Computed values

* amorphous SiO<sub>2</sub> bearing 4.1 fluorine atoms per square nanometer, butanethiol adsorbed, 1.45 nm² supercell: rev-vdW-DF2//r2SCAN+rVV10 (remark: not checked against measurements; one patch of a glass that a learned potential made; the slab has a lower form) molecular adsorption energy (negative if bound) -0.57 eV